Calculated properties

SevenNet-0 (machine-learned potential) predicts that ZnNi4Zr (F-43m) (+0.8% [001] uniaxial strain) has an E(ε) − E(0) of 0.282 meV/atom and an axial stress under uniaxial loading (tensile positive) of 0.870 GPa. PET-MAD-S 1.6 (machine-learned potential) predicts that Al3NPSb (Cm) (+1.5% [100] uniaxial strain) has an E(ε) − E(0) of 2.046 meV/atom and an axial stress under uniaxial loading (tensile positive) of 2.351 GPa. EAM (force field) predicts that Fe5Ti3 (Im-3m) ((001) in-plane biaxial strain of -3%, no out-of-plane cell relaxation) has an E(ε) − E(0) of 26.93 meV/atom and an average in-plane stress (tensile positive) of -11.62 GPa. PBE+D3(BJ) gives Bi5SbSe4Te5 (Cm) (ε_biax = -1.2% in the (001) plane) an E(ε) − E(0) of 2.028 meV/atom and an average in-plane stress (tensile positive) of -0.880 GPa. PET-MAD-S 1.6 (machine-learned potential) predicts that MgZnSe2 (P-4m2) (+0.5% biaxial strain in the (100) plane) has an E(ε) − E(0) of 0.371 meV/atom and an average in-plane stress (tensile positive) of 0.493 GPa. DFT-PBEsol gives In2GaAl2P5 (R3m) (+1.2% uniaxial strain along [1-100]) an E(ε) − E(0) of 1.067 meV/atom and an axial stress under uniaxial loading (tensile positive) of 1.284 GPa. PBE+D3(BJ) gives rock-salt CaSe (Fm-3m) (+3.38% shear strain between [001] and [110]) an E(ε) − E(0) of 2.449 meV/atom and a tangential stress of 0.915 GPa. MACE-MPA-0 (machine-learned potential) gives Bi2TlRbO4 (C2) (+1% [100] uniaxial strain) an E(ε) − E(0) of 0.695 meV/atom and an axial stress under uniaxial loading (tensile positive) of 0.208 GPa. PET-MAD-S 1.6+D3(BJ) (machine-learned potential) predicts that In2Ga3As5 (R3m) (-0.75% biaxial strain in the (0001) plane) has an E(ε) − E(0) of 1.185 meV/atom and an average in-plane stress (tensile positive) of -1.017 GPa. MACE-MPA-0 (machine-learned potential) gives PbCl2 (Fm-3m) (-1.5% [110] uniaxial strain) an E(ε) − E(0) of 0.477 meV/atom and an axial stress under uniaxial loading (tensile positive) of -0.346 GPa. DFT-PBEsol gives NaLiTe2 (P63/mmc) (+1.5% biaxial strain in the (0001) plane, other dimensions held) an E(ε) − E(0) of 2.044 meV/atom and an average in-plane stress (tensile positive) of 0.818 GPa. DFT-PBEsol predicts that AgF (Pm-3m) ((001) in-plane biaxial strain of +2%, no out-of-plane cell relaxation) has an E(ε) − E(0) of 5.311 meV/atom and an average in-plane stress (tensile positive) of 3.795 GPa. PBE+D3 gives zinc-blende SiC (ε_biax = -1% in the (001) plane) an E(ε) − E(0) of 2.914 meV/atom and an average in-plane stress (tensile positive) of -4.481 GPa. SevenNet-l3i5 (machine-learned potential) gives Sn3Cu5Ag7Sb (Pmm2) (shear strain of +3.38% between the [001] and [010] directions) an E(ε) − E(0) of 0.369 meV/atom and a tangential stress of 0.162 GPa. MACE-MPA-0+D3(BJ) (machine-learned potential) predicts that monoclinic NiP2 (ε_biax = -1.6% in the (100) plane) has an E(ε) − E(0) of 10.29 meV/atom and an average in-plane stress (tensile positive) of -7.439 GPa. DFT (r2SCAN) gives Zr2SrBaO6 (Pmm2) (ε_biax = -0.75% in the (001) plane) an E(ε) − E(0) of 1.835 meV/atom and an average in-plane stress (tensile positive) of -2.691 GPa. PET-OMat-S (machine-learned potential) predicts that Co3Rh3MoTi (P4mm) (ε_biax = +1.6% in the (001) plane) has an E(ε) − E(0) of 6.619 meV/atom and an average in-plane stress (tensile positive) of 5.006 GPa. PET-MAD-S 1.6 (machine-learned potential) predicts that ScYN2 (P3m1) ([0001] axis strained by +3%, remaining dimensions unchanged) has an E(ε) − E(0) of 12.88 meV/atom and an axial stress under uniaxial loading (tensile positive) of 10.42 GPa. GFN1-xTB (tight binding) predicts that ZrTi7N4 (Cm) (-1% biaxial strain in the (001) plane) (remark: doubtful: it relaxed to a cell whose proportions differ from the given one's by over 8%) has an E(ε) − E(0) of 2.187 meV/atom and an average in-plane stress (tensile positive) of -3.491 GPa. GFN1-xTB (tight binding) predicts that NbTi4N5 (C2/m) (ε_biax = +1.5% in the (100) plane) has an E(ε) − E(0) of 5.108 meV/atom and an average in-plane stress (tensile positive) of 6.035 GPa. MACE-MPA-0 (machine-learned potential) predicts that Ta7WC6Si2 (Cm) (+0.8% uniaxial strain along [001]) has an E(ε) − E(0) of 0.585 meV/atom and an axial stress under uniaxial loading (tensile positive) of 1.851 GPa. DFT-PBE gives SnGeSi6 (Amm2) (-1.6% [010] uniaxial strain) an E(ε) − E(0) of 2.477 meV/atom and an axial stress under uniaxial loading (tensile positive) of -2.216 GPa. DFT-PBEsol gives Ru2GeSi (P2_1) (ε_biax = +1% in the (001) plane) an E(ε) − E(0) of 2.265 meV/atom and an average in-plane stress (tensile positive) of 2.675 GPa. PET-OMat-S (machine-learned potential) gives β′-RuNb (shear strain of +1.2% between the [110] and [001] directions) an E(ε) − E(0) of 0.337 meV/atom and a tangential stress of 0.565 GPa. PBE+D3(BJ) gives W3MoS8 (R3m) (ε_biax = -1.5% in the (0001) plane) an E(ε) − E(0) of 7.702 meV/atom and an average in-plane stress (tensile positive) of -4.705 GPa. MACE-MPA-0+D3(BJ) (machine-learned potential) predicts that beta-InSe (ε_biax = +0.8% in the (0001) plane) has an E(ε) − E(0) of 1.024 meV/atom and an average in-plane stress (tensile positive) of 0.661 GPa. DFT-PBE gives TaVC2 (R-3m) ((10-10) in-plane biaxial strain of +3%, no out-of-plane cell relaxation) (remark: doubtful) an E(ε) − E(0) of 37.79 meV/atom. PET-OMAD-S (machine-learned potential) gives Zr2CS MAX phase (ε_biax = +2.4% in the (11-20) plane) an E(ε) − E(0) of 16.63 meV/atom and an average in-plane stress (tensile positive) of 7.163 GPa. rigid-ion Morse (force field) predicts that GeSiO4 (P2_1/c) (ε_biax = -2.4% in the (010) plane) has an E(ε) − E(0) of 19.09 meV/atom and an average in-plane stress (tensile positive) of -14.70 GPa. PET-MAD-S 1.6 (machine-learned potential) predicts that Ge2Si (P3m1) (+1.5% [11-20] uniaxial strain) has an E(ε) − E(0) of 1.528 meV/atom and an axial stress under uniaxial loading (tensile positive) of 1.564 GPa. DFT-PBE gives GeSi2O6 (C222) ([001] axis strained by +2%, remaining dimensions unchanged) an E(ε) − E(0) of 2.826 meV/atom and an axial stress under uniaxial loading (tensile positive) of 3.230 GPa. PET-MAD-S 1.6 (machine-learned potential) gives Mo3WN4 (P-3m1) ([0001] axis strained by -2.25%, remaining dimensions unchanged) an E(ε) − E(0) of 9.225 meV/atom and an axial stress under uniaxial loading (tensile positive) of -13.44 GPa.